{"formula": "thermal ALD of Ru on Ru(10-15) using Ru(dmbd)(CO)3 and H2O", "case": "doses: 10 Pa for 2 s then 100 Pa for 10 s, with 5 s purges, dmbd: 2,3-dimethylbutadiene", "xc": "a mean-field microkinetic model on rev-vdW-DF2 (worse than guessing on published processes)", "remark": "this model missed its lab check; every site acts as a step edge in the model; the model has no sink for the precursor's carbon, so any that stays limits growth; no growth of Ru, with solid C favoured; that may be false, as this functional puts deposition too far uphill", "net Ru growth per cycle (100 °C) [atoms/nm²]": 0.00}